First-principles data

## model 2 of an amorphous SiO₂ film on amorphous InGaZnO₄, added F atom (bonded to 1 Si at 1.62 Å; 0.3 Å into the amorphous InGaZnO4 from the interface) at an O vacancy with added H and F (charge +2; 0.9 Å into the amorphous InGaZnO4 from the interface) in a stack
hybrid DFT (HSE06) results
remark: one small model of the interface
IAO atomic charge of fluorine in the electronic ground state: -0.50 e

## fully strained Al₀.₂₅Ga₀.₇₅N epilayer on GaN(0001), added F atom (bonded to 2 Ga at 1.92 to 1.94 Å with an angle of 141°; 2.2 Å into the GaN from the interface at the Ga face (0001) of GaN) at an N vacancy with added F (charge 0; 2.2 Å into the GaN from the interface at the Ga face (0001) of GaN) in a stack
hybrid DFT (HSE06) results
remark: one small model of the interface; the alloy is an ordered stand-in
IAO atomic charge of fluorine in the electronic ground state: -0.45 e